Computed values

1. one oxygen atom introduced into the amorphous Ti42C17N41 structure, mean over cells, without zero-point energy: RPBE on rescaled r²SCAN geometries (remark: not checked against measurements; a most stable site has a host atom moved to another place, and a lower one may have been missed; an unconverged hop may be higher; a cell of the glass isn't fully settled; the settled glass's own saddles weren't calculated, which makes the barrier unsure; for H in metallic glasses such barriers are mostly above the measured ones; a learned potential made the glass) diffusion activation energy 3.07 eV
2. one chlorine atom introduced into the amorphous Ti37Al27C36 structure, in one cell, at the highest saddle of the easiest endless path, with nearby atoms Al 2.22, Al 2.26, Ti 2.35, Al 2.54 Å away, without zero-point energy: r2SCAN (remark: not checked against measurements; the glass itself settled at a site, which makes this unsure; a most stable site has a host atom moved to another place, and a lower one may have been missed; for H in metallic glasses such barriers are mostly above the measured ones; a learned potential made the glass) diffusion activation energy 3.10 eV
3. an extra O atom in amorphous VN, begun with parallel moments, in one cell, at the highest saddle of the easiest endless path, with nearby atoms V 1.85, V 1.94, V 1.98, V 2.13, V 2.17 Å away, without zero-point energy: r²SCAN on rescaled PBEsol geometries (remark: not checked against measurements; this functional tends to overestimate metals' moments; a most stable site has a host atom moved to another place, and a lower one may have been missed; for H in metallic glasses such barriers are mostly above the measured ones; a learned potential made the glass) diffusion activation energy 3.43 eV
4. one boron atom introduced into the amorphous TiN structure, in one cell, at the highest saddle of the easiest endless path, with nearby atoms N 1.43, Ti 2.33, Ti 2.36, Ti 2.38, Ti 2.38, Ti 2.76, Ti 2.84 Å away, without zero-point energy: r2SCAN (remark: not checked against measurements; the glass itself settled at a site, which makes this unsure; a most stable site has a host atom moved to another place, and a lower one may have been missed; an unconverged hop may be higher; for H in metallic glasses such barriers are mostly above the measured ones; a learned potential made the glass) diffusion activation energy 2.32 eV
5. one nitrogen atom introduced into the amorphous Ti35Si22N43 structure, mean over cells, without zero-point energy: RPBE on rescaled r²SCAN geometries (remark: not checked against measurements; a most stable site has a host atom moved to another place, and a lower one may have been missed; exchange with the host's own atoms wasn't searched, and may be easier; for H in metallic glasses such barriers are mostly above the measured ones; a learned potential made the glass) diffusion activation energy 2.25 eV
6. one carbon atom introduced into the amorphous Ta2N structure, in one cell, at the highest saddle of the easiest endless path, with nearby atoms Ta 2.00, Ta 2.03, Ta 2.18, Ta 2.42 Å away, without zero-point energy: RPBE on rescaled r²SCAN geometries (remark: not checked against measurements; a most stable site has a host atom moved to another place, and a lower one may have been missed; an unconverged hop may be higher; for H in metallic glasses such barriers are mostly above the measured ones; a learned potential made the glass) diffusion activation energy 2.87 eV
7. one fluorine atom introduced into the amorphous Ru72B28 structure, in one cell, at the highest saddle of the easiest endless path, with nearby atoms Ru 2.05, B 2.18, Ru 2.23, Ru 2.26, Ru 2.27, Ru 2.48 Å away, without zero-point energy: r2SCAN (remark: not checked against measurements; a site's energy may be too low, if the glass itself settled; a most stable site has a host atom moved to another place, and a lower one may have been missed; for H in metallic glasses such barriers are mostly above the measured ones; a learned potential made the glass) diffusion activation energy 2.36 eV
8. an extra B atom in amorphous Ti37Al27C36, in one cell, at the highest saddle of the easiest endless path, with nearby atoms Al 2.06, Al 2.10, Ti 2.20, Al 2.31 Å away, without zero-point energy: PBEsol on rescaled r²SCAN geometries (remark: not checked against measurements; a most stable site has a host atom moved to another place, and a lower one may have been missed; for H in metallic glasses such barriers are mostly above the measured ones; a learned potential made the glass) diffusion activation energy 2.53 eV
9. one fluorine atom introduced into the amorphous WN structure, in one cell, at the highest saddle of the easiest endless path, with nearby atoms W 1.99, W 2.13, W 2.14, N 2.26, N 2.27 Å away, without zero-point energy: PBEsol on rescaled r²SCAN geometries (remark: not checked against measurements; a cell of the glass isn't fully settled; the settled glass's own saddles weren't calculated, which makes the barrier unsure; a most stable site has a host atom moved to another place, and a lower one may have been missed; for H in metallic glasses such barriers are mostly above the measured ones; a learned potential made the glass) diffusion activation energy 2.57 eV
10. one chlorine atom introduced into the amorphous Ta4N structure, in one cell, at the highest saddle of the easiest endless path, with nearby atoms Ta 2.26, Ta 2.26, Ta 2.40, Ta 2.44 Å away, without zero-point energy: r2SCAN (remark: not checked against measurements; a most stable site has a host atom moved to another place, and a lower one may have been missed; for H in metallic glasses such barriers are mostly above the measured ones; a learned potential made the glass) diffusion activation energy 2.59 eV
11. one oxygen atom introduced into the amorphous Ru80P20 structure, mean over cells, without zero-point energy: PBEsol on rescaled r²SCAN geometries (remark: not checked against measurements; a most stable site has a host atom moved to another place, and a lower one may have been missed; for H in metallic glasses such barriers are mostly above the measured ones; a learned potential made the glass) diffusion activation energy 1.44 eV
12. one oxygen atom introduced into the amorphous W39Si23N38 structure, in one cell, at the highest saddle of the easiest endless path, with nearby atoms Si 1.70, Si 1.81, N 2.34 Å away, without zero-point energy: r2SCAN (remark: not checked against measurements; a most stable site has a host atom moved to another place, and a lower one may have been missed; for H in metallic glasses such barriers are mostly above the measured ones; a learned potential made the glass) diffusion activation energy 3.07 eV
13. one bromine atom introduced into the amorphous Ta36Si14N50 structure, in one cell, at the highest saddle of the easiest endless path, with nearby atoms Si 2.23, Si 2.27, Ta 2.72, Ta 2.88, Ta 3.35, Ta 3.38, Ta 3.40 Å away, without zero-point energy: RPBE on rescaled r²SCAN geometries (remark: not checked against measurements; a most stable site has a host atom moved to another place, and a lower one may have been missed; one hop may have a higher saddle; an unconverged hop may be higher; for H in metallic glasses such barriers are mostly above the measured ones; a learned potential made the glass) diffusion activation energy 4.22 eV
14. one argon atom introduced into the amorphous Ru50Ta50 structure, mean over cells, without zero-point energy: PBEsol on rescaled r²SCAN geometries (remark: not checked against measurements; a site's energy may be too low, if the glass itself settled; a most stable site has a host atom moved to another place, and a lower one may have been missed; the chain of hops may not join up in DFT; for H in metallic glasses such barriers are mostly above the measured ones; a learned potential made the glass) diffusion activation energy 2.57 eV
15. one helium atom introduced into the amorphous Ti37Al27C36 structure, mean over cells, without zero-point energy: RPBE on rescaled r²SCAN geometries (remark: not checked against measurements; a site's energy may be too low, if the glass itself settled; a cell of the glass isn't fully settled; the settled glass's own saddles weren't calculated, which makes the barrier unsure; a most stable site has a host atom moved to another place, and a lower one may have been missed; for H in metallic glasses such barriers are mostly above the measured ones; a learned potential made the glass) diffusion activation energy 1.31 eV
16. one carbon atom introduced into the amorphous Ti47N33O20 structure, in one cell, at the highest saddle of the easiest endless path, with nearby atoms N 1.89, Ti 2.02, N 2.04, Ti 2.08, Ti 2.16, Ti 2.22, Ti 2.58 Å away, without zero-point energy: r2SCAN (remark: not checked against measurements; a site's energy may be too low, if the glass itself settled; a most stable site has a host atom moved to another place, and a lower one may have been missed; an unconverged hop may be higher; for H in metallic glasses such barriers are mostly above the measured ones; a learned potential made the glass) diffusion activation energy 5.04 eV
17. an extra S atom in amorphous Ti35Al15N50, in one cell, at the highest saddle of the easiest endless path, with nearby atoms Al 2.25, Al 2.33, Ti 2.34, Ti 2.58, Ti 2.79 Å away, without zero-point energy: RPBE on rescaled r²SCAN geometries (remark: not checked against measurements; the glass itself settled at a site, which makes this unsure; a site's energy may be too low, if the glass itself settled; a most stable site has a host atom moved to another place, and a lower one may have been missed; one hop may have a higher saddle; for H in metallic glasses such barriers are mostly above the measured ones; a learned potential made the glass) diffusion activation energy 3.62 eV
18. one oxygen atom introduced into the amorphous Ta39Al14N47 structure, in one cell, at the highest saddle of the easiest endless path, with nearby atoms Ta 2.01, Ta 2.04, Al 2.19 Å away, without zero-point energy: PBEsol on rescaled r²SCAN geometries (remark: not checked against measurements; a most stable site has a host atom moved to another place, and a lower one may have been missed; an unconverged hop may be higher; for H in metallic glasses such barriers are mostly above the measured ones; a learned potential made the glass) diffusion activation energy 2.02 eV
19. one chlorine atom introduced into the amorphous Ru72B28 structure, mean over cells, without zero-point energy: r2SCAN (remark: not checked against measurements; a most stable site has a host atom moved to another place, and a lower one may have been missed; one hop may have a higher saddle; leaves out a cell with no converged saddle; for H in metallic glasses such barriers are mostly above the measured ones; a learned potential made the glass) diffusion activation energy 2.65 eV